Calculated properties

Within r2SCAN+U, monoclinic SrW2O6 in C2/m (at 600 K) is found to have a median mean free path Λ of thermal energy carriers of 9.6 nm, a median vg (heat carriers) of 2.3 km/s and a median lifetime of heat-carrying phonons of 4.1 ps.